{"formula": "Mg4La4N4SO3", "sg": "Cm", "xc": "vdW-DF2", "remark": "doubtful: it includes the strain energy of another functional's geometry", "formation energy [eV per atom]": -1.96}
{"formula": "Rh4CoAl5", "sg": "P4/mmm, no. 123", "xc": "DFT (r2SCAN)", "formation energy [eV per atom]": -1.04}
{"formula": "Y4AsSe3", "sg": "Pm-3m", "case": "neutral As interstitial, 32-atom cell, from the pure elements", "xc": "DFT (r2SCAN)", "ΔE_f [eV]": 2.59}
{"formula": "La5Ga4Al", "sg": "P4/mmm, no. 123", "case": "neutral V_Al, 40-atom cell", "xc": "hybrid DFT (HSE06)", "N(E) within ~0.4 eV of E_F [states/eV per atom]": 0.488}
{"formula": "Co2Ni3Al2", "sg": "C2/m, no. 12", "case": "(001)-oriented surface, 11.2 Å film", "xc": "MACE-MPA-0 (machine-learned potential)", "surface energy per unit area [J m⁻²]": 2.75}
{"formula": "Pb2HgO2Cl2", "sg": "C2/m", "case": "sheet, 2 layers", "xc": "r²SCAN+rVV10", "IP [eV]": 6.18}
{"formula": "Ta2W2S7Te", "sg": "P3m1, no. 156", "case": "Bi_S (site 5 of 7), 1 in 21", "xc": "r²SCAN+D3(BJ)", "a-axis length [angstrom]": 3.270, "unit-cell edge length c [angstrom]": 25.46, "average nearest-neighbor distance at the 3-coordinate dopant site [angstrom]": 3.104, "lattice volume change on a per-atom basis [%]": 0.443}
{"formula": "BaYZn2Ge2", "sg": "P-3m1, no. 164", "case": "(11-20)-oriented surface, 6.4 Å film", "xc": "DFT (PBEsol)", "work function [eV]": 3.68}